Computed values

Within HSE06 ΔSCF on r2SCAN+rVV10 geometries, a surface Hf atom (bonded to 4 O and 2 F, and to F of the adsorbate; 1.1 Å below the adsorbate-free surface's top heavy atom) beside reacted hexafluoroacetylacetone (enol) (split into C5HF6O2 (on Hf) and H (on O)) on fluorinated monoclinic HfO2(001), with 7.6 bridging F per nm² (coverage 0.95 per nm²) (remark: its lab check passed, but had no case like this; one of several forms of this termination; the surface is metastable, as it has a lower form; its calibration, in a metal, may not carry over; other products may be lower; less sure for a transition metal in a compound) is found to have a Hf 4f7/2 binding energy (referenced to the vacuum level of the adsorbate-free surface, calibrated to one measured line) of 22.77 eV. A Hf atom (bonded to 4 N) of intact adsorbed Hf(NEtMe)4 on bare NiSi(010), in the setting Pnma, whose b is the shortest axis (coverage 0.44 per nm²) was studied in RPBE ΔSCF on r2SCAN+rVV10 geometries (remark: its lab check passed, but had no case like this; the thin slab distorts; the surface is metastable, as it has a lower form; its calibration, in a metal, may not carry over; less sure for a transition metal in a compound), where its Hf 4f7/2 binding energy (referenced to the Fermi level, calibrated to one measured line) equals 16.23 eV. A Hf atom (bonded to 4 I, and to Ge of the surface) of intact adsorbed HfI4 on bare Ge(100) in the p(2×2) buckled-dimer reconstruction (surface concentration Γ = 0.78 nm⁻²) was studied in r2SCAN ΔSCF on r2SCAN+rVV10 geometries (remark: its lab check passed, but had no case like this; its calibration, in a metal, may not carry over; less sure, as electrons probably drifted into a level that the hole pulls down; less sure for a transition metal in a compound), where its Hf 4f7/2 binding energy (referenced to the vacuum level of the adsorbate-free surface, calibrated to one measured line) equals 21.50 eV. Within HSE06 ΔSCF on r2SCAN+rVV10 geometries, a Hf atom (bonded to 4 N, and to 2 O of the surface) of intact adsorbed Hf(NMe2)4 on bare β-Ga2O3 (010) surface (surface concentration Γ = 0.73 nm⁻²) (remark: its lab check passed, but had no case like this; the surface is metastable, as it has a lower form; partly dissociated, with a bond stretched by over 18%; its calibration, in a metal, may not carry over; a bond of the surface opens; less sure for a transition metal in a compound) is found to have a Hf 4f7/2 binding energy (referenced to the vacuum level of the adsorbate-free surface, calibrated to one measured line) of 22.34 eV.